First-principles data

| formula | case | theory | remark | result |
|---|---|---|---|---|
| one V atom on suspended single-layer 1H-MoS2 with a vacancy cluster of one Mo plus three nearest-neighbour S atoms, cut from the top face | where it lands from above | r2SCAN+rVV10 | this method missed its lab check | height above the sheet's mid-plane 0.22 Å |
| single Mg atom on free-standing monolayer 1H-TaS2 with one S of the top layer substituted by O | where it lands from above | rev-vdW-DF2 | the same calculation in r2SCAN+rVV10 missed its lab check | height above the sheet's mid-plane 2.54 Å |
| single Mg atom on Se-deficient freestanding monolayer 1T-PtSe2, one Se atom removed from the top surface | where it lands from above | r2SCAN+rVV10 | this method missed its lab check | height above the sheet's mid-plane 1.27 Å |
| one gold atom on an unsupported 1H-phase MoTe2 monolayer with one tellurium vacancy on the upper side | where it lands from below | r2SCAN+rVV10 | this method missed its lab check | height above the sheet's mid-plane -3.81 Å |
| single V atom on S-deficient freestanding monolayer 1T-HfS2, one S atom removed from the top surface | where it lands from above | r2SCAN+rVV10 | this method missed its lab check | height above the sheet's mid-plane 2.20 Å |
| one tantalum atom on an unsupported 1H-phase MoSe2 monolayer with one selenium vacancy on the upper side | at the transition state for passing through | r2SCAN+rVV10 | the path crosses beside the opening | height above the sheet's mid-plane -3.40 Å; Bader charge of Ta 0.80 e; Hirshfeld moment of Ta 3.00 μB; net spin moment 3 μB; shortest Ta-Se distance 2.48 Å; deformation energy of the sheet 0.20 eV |
| lone rhenium atom on a free-standing one-layer h-BN membrane with a 21.8° pentagon/heptagon tilt grain boundary of the B-B bonded type | at the transition state for passing through | r2SCAN+rVV10 | - | height above the sheet's mid-plane 0.45 Å; Bader charge of Re 0.46 e; Hirshfeld moment of Re 0.63 μB; net spin moment 1 μB; shortest Re-N distance 1.89 Å; shortest Re-B distance 1.92 Å |
| one Hf atom on unsupported monolayer h-BN with one missing N atom | where it lands from above | r2SCAN+rVV10 | this method missed its lab check | height above the sheet's mid-plane 1.93 Å |